Computed values

* MgLa2HfO6 (R-3): DFT-PBEsol mean atomic volume 12.9 Å³ per atom
* Ir4PtAl5 (P4/mmm): DFT-r2SCAN mean atomic volume 13.6 Å³ per atom
* Ir4P5N3 (P1): N12 mean atomic volume 12.6 Å³ per atom
* Ni6TiGe4 (P-6m2): MACE-MPA-0 (machine-learned potential) mean atomic volume 13.0 Å³ per atom